Calculations on AgScTe2 in P-421m with r2SCAN+rVV10 yield an electron mass m* in the basal (ab) plane of 2.3 m0 and an electron effective mass along c of 0.49 m0.